Computed values

Q: What does r²SCAN+rVV10 give for CdPtTe2Cl2 (P-3m1, trigonal)?
A: The volume is 26.7 Å³/atom.

Q: What does r²SCAN+rVV10 give for Ba4Bi2CdZnO12 (R-3m, rhombohedral)?
A: The spin polarisation of the current, negative for the minority spin is 0.00 %, the root-mean-square Fermi velocity is 2.59 10⁵ m/s, the lowest plasma frequency of any direction is 2.06 eV, the resistivity times mean free path is 30.4 10⁻¹⁶ Ω m², the resistivity times mean free path, along the best axis is 28.7 10⁻¹⁶ Ω m² and the resistivity times mean free path, along the worst axis is 34.5 10⁻¹⁶ Ω m².

Q: What does r²SCAN+rVV10 give for NaInSb4 (F222, orthorhombic)?
A: The density is 5.07 g/cm³, the energy above competing phases is 38 meV/atom and the cohesive energy is 2.67 eV/atom.

Q: What does r²SCAN+U give for Rh2WO6 (P42/mnm, tetragonal)?
A: The volume is 10.8 Å³/atom.

Q: What does r2SCAN give for Pt3H2 (R-3c, rhombohedral)?
A: The volume is 10.8 Å³/atom.

Task: estimate the r2SCAN result for LiMg6Ga3 (P63mc, hexagonal).
Answer: width of the hyperbolic range of photon energy 0.00 eV, chroma C* 0.0, lightness L* 90, redness a* 0.00, yellowness b* 0.0 and least plasma energy over polarisations 3.87 eV

Q: What does HSE06 give for spinel zirconium(IV) nitride?
A: The computed band gap is 1.57 eV.
When Zr3N4 (cubic Th3P4 type, I-43d) is measured, the band gap is 1.6 eV (direct; spectroscopy combined with theory, soft X-ray spectroscopy).

Q: What does r2SCAN give for the Ta2VRh(110) surface (Fm-3m, cubic)?
A: The work function is 4.64 eV.

Task: estimate the r2SCAN result for ZnAlGeN3 (C222, orthorhombic).
Answer: density 5.22 g/cm³, energy above competing phases 36 meV/atom and cohesive energy 4.62 eV/atom

Q: What does r2SCAN give for KSrBiTeO6 (P-1)?
A: The bulk modulus is 123 GPa.

Task: estimate the HSE06 result for KAg3Sn4Ge3Si3As12 (P1, triclinic).
Answer: computed band gap 0.45 eV

Task: estimate the r2SCAN result for Na2YO2F (P-3m1, trigonal).
Answer: shear modulus 50 GPa and Young's modulus 124 GPa

Q: What does HSE06+D3, of the electrons alone, at long wavelengths give for As2TeSe2 (R-3m, rhombohedral)?
A: The birefringence is 1.783 and the refractive index is 6.639.

Q: What does r2SCAN give for Ti2Mo2C3 (C2/m, monoclinic)?
A: The bulk modulus is 238 GPa.

Q: What does r²SCAN+rVV10 give for the (130) surface of tungsten oxytetrafluoride (WOF4) (I4, tetragonal)?
A: The surface energy is 0.17 J/m2.

Q: What does r²SCAN+U give for Ba2V3O9 (P21, monoclinic)?
A: The energy of formation is -2.85 eV/atom.

Q: What does derived from AMSET without the carriers' screening of phonons (r²SCAN's bands fitted to HSE06's, with spin-orbit coupling), and from the phonons' Boltzmann equation (r²SCAN+rVV10) give for ordered Mg0.125Cd0.875Te2 (P-1, triclinic) (temperature: 300)?
A: The peak figure of merit with electrons at 900 K for the lattice scaled from 300 K is 2.08.

Task: estimate the PBEsol, with the gap widened to HSE06's result for thorium(IV) phosphide (Th3P4) (I-43d, cubic) (carriers: electrons).
Answer: electronic permittivity with the gap widened to HSE06's 20.6 and static permittivity with the gap widened to HSE06's 36.3

Q: What does r²SCAN+rVV10 give for SiTeS (I212121, orthorhombic)?
A: The density is 3.74 g/cm³, the energy above competing phases is 46 meV/atom and the cohesive energy is 3.84 eV/atom.

Task: estimate the r2SCAN result for CaPrCo4P4 (P4/mmm).
Answer: bulk modulus 108 GPa

Task: estimate the r²SCAN+rVV10 result for the (110) surface of vanadium dioxyfluoride (VO2F) (Pmmn, orthorhombic) (remark: may be polar).
Answer: surface energy 1.93 J/m2

Q: What does r²SCAN+rVV10 give for the ordered In0.75Ga0.25S(100) surface (Pm, monoclinic)?
A: The surface energy is 0.60 J/m2.

Task: estimate the r²SCAN+rVV10 result for (HXe)(CN) (R3m, rhombohedral).
Answer: volume 23.6 Å³/atom

Task: estimate the the Bethe-Salpeter equation (on r²SCAN's bands) result for CsI2Cl (P63/mmc, hexagonal).
Answer: binding energy of the lowest singlet exciton by the Bethe-Salpeter equation 0.771 eV, height of the lowest singlet exciton above the lowest triplet 426.3 meV, best-polarised oscillator strength of the first bright exciton 48.6 per nm³, total oscillator strength of the first bright exciton 16.21 per nm³, separation of the lowest singlet from the first that isn't dark 174 meV and height of the first bright exciton above the lowest singlet 189 meV

Task: estimate the r2SCAN result for Sc2Mg4N (P-3m1, trigonal).
Answer: energy of formation -0.62 eV/atom

Q: What does r2SCAN give for Na2Al4O7 (P-1, triclinic)?
A: The volume is 10.2 Å³/atom.

Task: estimate the perturbation theory (r²SCAN) result for Ag2ZnSiTe4 (I-42m, tetragonal) (temperature: 600, bands: hse06, carriers: electrons, doping: 19).
Answer: electronic permittivity, as AMSET was given it 9.7

Task: estimate the r2SCAN result for BaAg4Zn (P-6m2, hexagonal) (spin-orbit: if heavy).
Answer: phonon-limited resistivity at 300 K along the best direction in r2SCAN, with any correction for spin-orbit coupling 8.28 μΩ cm, ratio of the highest to the lowest resistivity by direction in r2SCAN, with any correction for spin-orbit coupling 2.96, phonon-limited resistivity at 77 K by Ziman's formula in r2SCAN, with any correction for spin-orbit coupling 3.26 μΩ cm, rise of the phonon-limited resistivity with temperature at 300 K in r2SCAN, with any correction for spin-orbit coupling 0.341 % per K, Drude lifetime of the electrons at 300 K in r2SCAN, with any correction for spin-orbit coupling 10.6 fs and plasma energy in r2SCAN, with any correction for spin-orbit coupling 5.59 eV

Task: estimate the r2SCAN result for the (01-1) surface of Tb4Ti3O12 (P-1).
Answer: surface energy 1.24 J/m2

Q: What does r²SCAN, from the optical spectrum give for Li2BaY2Sc2Te6 (R-3m, rhombohedral)?
A: The plasma energy of the free electrons is 2.64 eV.

Task: estimate the r2SCAN result for RbSnGe2As3 (Pnma, orthorhombic).
Answer: density 4.62 g/cm³, energy above competing phases -4 meV/atom and cohesive energy 3.19 eV/atom

Task: estimate the r2SCAN result for dicalcium nitride (Ca2N) (Pbcn, orthorhombic).
Answer: shear modulus 34 GPa and Young's modulus 84 GPa